Computed values

Ba3Hf2O7 (I4/mmm), temperature: 900, bands: hse06, doping: 19
functional: Boltzmann transport at a constant relaxation time (r2SCAN's bands fitted to HSE06's, with spin-orbit coupling)
Seebeck coefficient with 10¹⁹ electrons per cm³ at 900 K from the bands alone: -499 μV/K
conductivity mass with 10¹⁹ electrons per cm³ at 900 K: 0.95 mₑ
complexity factor with 10¹⁹ electrons per cm³ at 900 K: 2.2
peak power factor with electrons at 900 K for 10 fs: 48.2 μW/(cm K²)
peak power factor with electrons at 900 K for 10 fs along the best axis: 65.9 μW/(cm K²)
ratio of the best axis's peak power factor with electrons at 900 K to the worst axis's at that doping: 5.1